Computed values

Compound, Space group, System, Theory, Remark, Result
AuGeLi2, F-43m, r2SCAN structure, r2SCAN with spin–orbit coupling, -, average Fermi velocity 10.2 ×10⁵ m/s
amorphous InGaZnO4 cooled from the melt at 270 K/ps, -, "O atom (bonded to 2 In and 3 Zn at 2.08 to 2.33 Å), defect-free, quenched sample 4", HSE06 on r2SCAN geometries, such values missed their lab check; a learned potential made the glass, ¹⁷O quadrupole coupling constant (C_Q) 2.36 MHz
amorphous SiO2 with 4.1 OH per nm², -, "reaction O-H* + O-Si(OEt)3* → (O)2Si(OEt)2* + EtOH (later ligand exchange; following O-H* + Si(OEt)4 → O-Si(OEt)3* + EtOH; the grafted Si is bonded to one O of the surface), 1.45 nm² cell", r2SCAN+rVV10, one patch of a glass that a learned potential made, new Si-O bond length in the product 1.64 Å; new H-O bond length in the product 0.97 Å
V_Al at the Al/Cu-terminated C2/m CuAl(100) surface, -, "ideal cut, lowest-energy termination, cell with β = 125°", RPBE, not checked against measurements; its lowest form is Al vacancy plus Cu vacancy plus Cu adatom; this ideal face wouldn't be stable in equilibrium, 300 °C effective formation energy referred to the bulk crystal at stoichiometry 0.70 eV